At the MACE-MPA-0 (machine-learned potential) level, HfWZr2S8 (C2/m, monoclinic) shows an energy of formation of -1.25 eV per atom.